Simulation summary

monoclinic Pt3NiNb2 in C2, #5
functional: r2SCAN
heat of formation: -0.64 eV/atom

tetragonal MgPd2Pt in P4/mmm, #123
functional: rSCAN
remark: doubtful: it includes the strain energy of another functional's geometry
heat of formation: -0.52 eV/atom

orthorhombic AuRbCs3Br3 in Amm2, #38
functional: r2SCAN+D4
heat of formation: -1.66 eV/atom

orthorhombic BeBa2As2 in Cmc2_1, #36
functional: r2SCAN+SOC
heat of formation: -1.04 eV/atom

KRbTlI3 in C2/c
functional: r2SCAN
heat of formation: -1.51 eV/atom

monoclinic NiAlLa2O6 in C2/m, #12
functional: r2SCAN+rVV10
heat of formation: -3.09 eV/atom

monoclinic Y6C2NO3 in C2/m, #12
functional: PBEsol
heat of formation: -2.07 eV/atom

elpasolite AlK2NaF6
functional: PET-MAD-S 1.6+D3(BJ) (machine-learned potential)
heat of formation: -3.54 eV/atom

hexagonal PtCaP in P-6m2, #187
functional: HSE06
remark: doubtful: it includes the strain energy of another functional's geometry
heat of formation: -1.22 eV/atom

tetragonal Cu2LiAu in P4/mmm, #123
functional: PET-OMAD-S (machine-learned potential)
heat of formation: -0.19 eV/atom

tetragonal AgVSi2 in P4/mmm, #123
functional: PET-OMAD-S (machine-learned potential)
heat of formation: 0.00 eV/atom

orthorhombic MgSrBa in Imma, #74
functional: AM05
remark: doubtful: it includes the strain energy of another functional's geometry
heat of formation: 0.04 eV/atom